Simulation summary

bare Mo(110) versus amorphous Si₃N₄ with surface densities of 4.3 nm⁻² NH₂ and 4.3 nm⁻² NH, initial uptake of bis(ethylbenzene)molybdenum after the inhibitor acetic acid (100 Pa; a layer with a one-molecule gap in each cell wherever it stays), p_precursor = 10 Pa / transition-state theory on optB88-vdW//r2SCAN+rVV10 (no better than guessing on published processes) (remark: r2SCAN+rVV10 missed its lab check on sticking probabilities; first steps on ideal surfaces, not a film's selectivity; one patch of a glass that a learned potential made; the limits are for a further step that takes 1 s or no time; the slab has a lower form; this approach missed its lab check on selectivity; uptake on Si3N4 is rough) / log10 uptake-rate ratio, Mo(110) over Si₃N₄, at 150 °C (lower bound) 0.0 / upper limit of log10(R_Mo(110)/R_Si₃N₄) for uptake at 150 °C 13.7